Computed values

Task: estimate the r2SCAN meta-GGA result for diffusion of interstitial Rh in hexagonal Ti2AlN (No. 194).
Answer: magnetic moment of Rh (in the lowest state) 0 μB, relaxation volume (in the lowest state) 12.2 Å³, shortest Rh-Al distance (in the lowest state) 2.25 Å and shortest Rh-Ti distance (in the lowest state) 2.57 Å